{"compound": "In-Ga-O in the amorphous phase (In:Ga at. ratio 1:5)", "system": "O atom (bonded to 1 In and 2 Ga at 1.85 to 2.12 Å), undefected host, quenched structure no. 7", "method": "r2SCAN with semicore states", "remark": "such values missed their lab check; a learned potential made the glass", "oxygen-17 quadrupolar coupling C_Q [MHz]": 5.68}
{"compound": "a-InGaZnO (In:Ga:Zn = 2:3:1)", "system": "O atom (bonded to 1 In and 2 Ga; to 2 Ga without the defect; 2.55 Å from the defect) at interstitial H (charge -1; as H on metal; nearest metals Ga at 1.7 Å, Zn at 1.7 Å, Ga at 2.5 Å, In at 3.5 Å and In at 3.6 Å)", "method": "r2SCAN meta-GGA", "remark": "such values missed their lab check; a learned potential made the glass; usually not the lowest form at this charge; includes a lasting rearrangement of the glass", "oxygen-17 quadrupolar coupling C_Q [MHz]": 6.31, "η (EFG)": 0.50}
{"compound": "a-InGaZnO (In:Ga:Zn = 1:2:1)", "system": "O atom (bonded to 2 Ga and 1 Zn; 2.92 Å from the defect) at interstitial H (charge -1; as H on metal; nearest metals Ga at 1.5 Å, Ga at 2.6 Å, Ga at 2.8 Å, Ga at 3.4 Å and Zn at 3.4 Å)", "method": "HSE06 on r2SCAN geometries", "remark": "such values missed their lab check; a learned potential made the glass; usually not the lowest form at this charge; includes a lasting rearrangement of the glass", "oxygen-17 quadrupolar coupling C_Q [MHz]": -5.67}
{"compound": "In-Ga-O in the amorphous phase (In:Ga at. ratio 1:1)", "system": "O atom (bonded to 2 In and 1 Ga; 3.82 Å from the defect) at an O vacancy holding two H (charge +2; as one H on metal and a hydroxyl; the missing O was bonded to 2 In and 2 Ga; nearest metals Ga at 2.0 Å, In at 2.3 Å, Ga at 2.3 Å, In at 3.0 Å and In at 3.3 Å)", "method": "HSE06 on r2SCAN geometries", "remark": "such values missed their lab check; a learned potential made the glass", "oxygen-17 quadrupolar coupling C_Q [MHz]": 6.23}
{"compound": "Ga-Zn-O in the amorphous phase (Ga:Zn at. ratio 1:2)", "system": "O atom (bonded to 2 Ga and 1 Zn; 3.92 Å from the defect) at interstitial H (charge -1; as a hydroxyl; nearest metals Zn at 2.4 Å, Zn at 2.5 Å, Zn at 2.6 Å, Zn at 2.6 Å and Ga at 3.2 Å)", "method": "LAK on r2SCAN geometries", "remark": "such values missed their lab check; a learned potential made the glass; metals trap two of the electrons, and in HSE06 such forms are almost never as stable as charge +1; includes a lasting rearrangement of the glass", "oxygen-17 quadrupolar coupling C_Q [MHz]": 5.25}
{"compound": "In-Zn-O in the amorphous phase (In:Zn at. ratio 5:1)", "system": "O atom (bonded to 3 In and 1 Zn at 2.12 to 2.35 Å), undefected host, quenched structure no. 4", "method": "r2SCAN with semicore states", "remark": "such values missed their lab check; a learned potential made the glass", "oxygen-17 quadrupolar coupling C_Q [MHz]": -3.31}
{"compound": "a-InGaZnO (In:Ga:Zn = 1:3:2)", "system": "O atom (bonded to 2 Ga and 1 Zn; 2.96 Å from the defect) at an O vacancy holding one H (charge +1; as H on metal; the missing O was bonded to 3 Ga; nearest metals Ga at 1.8 Å, Ga at 1.8 Å, Ga at 3.3 Å, Ga at 3.4 Å and Ga at 3.4 Å)", "method": "r2SCAN meta-GGA", "remark": "such values missed their lab check; a learned potential made the glass", "oxygen-17 quadrupolar coupling C_Q [MHz]": 5.77, "η (EFG)": 0.68}
{"compound": "In-Zn-O in the amorphous phase (In:Zn at. ratio 2:1)", "system": "O atom (bonded to 2 In and 2 Zn; 3.03 Å from the defect) at interstitial H (charge -1; as a hydroxyl; nearest metals Zn at 2.4 Å, Zn at 2.7 Å, Zn at 2.7 Å, In at 2.8 Å and In at 2.9 Å)", "method": "r2SCAN meta-GGA", "remark": "such values missed their lab check; a learned potential made the glass; it may ionize in a larger cell; metals trap two of the electrons, and in HSE06 such forms are almost never as stable as charge +1; includes a lasting rearrangement of the glass", "oxygen-17 quadrupolar coupling C_Q [MHz]": -3.12, "η (EFG)": 0.47}